Computed values

formula & symmetry & system & functional & result \\
\hline
antiperovskite La3InO & Pm-3m & spin-orbit: if heavy & r2SCAN & logarithmic average phonon frequency ω$_{log}$ in r2SCAN, including any spin-orbit correction 13.2 meV; λ$_{ep}$⟨(ħω)²⟩ in r²SCAN, including any correction for spin–orbit coupling 104 meV² \\
Sc$_{3}$Mg$_{2}$Pd$_{3}$ & P4mm, no. 99 & spin-orbit: if heavy & r2SCAN & logarithmic average phonon frequency ω$_{log}$ in r2SCAN, including any spin-orbit correction 13.7 meV; λ$_{ep}$⟨(ħω)²⟩ in r²SCAN, including any correction for spin–orbit coupling 94 meV² \\
Mg$_{8}$In & C2/m, no. 12 & spin-orbit: if heavy & r2SCAN & logarithmic average phonon frequency ω$_{log}$ in r2SCAN, including any spin-orbit correction 16.1 meV; λ$_{ep}$⟨(ħω)²⟩ in r²SCAN, including any correction for spin–orbit coupling 129 meV² \\
Ti$_{2}$CN & R-3m, no. 166 & spin-orbit: if heavy & r2SCAN & logarithmic average phonon frequency ω$_{log}$ in r2SCAN, including any spin-orbit correction 42.9 meV; intrinsic London penetration depth from r²SCAN, with any correction for spin-orbit coupling 38 nm; ξ$_{0}$ (clean limit, r2SCAN + any SOC correction) 320 nm; r2SCAN Fermi-surface spread of the superconducting gap Δ$_{k}$, including any spin-orbit correction 56 %; λ$_{ep}$⟨(ħω)²⟩ in r²SCAN, including any correction for spin–orbit coupling 1208 meV² \\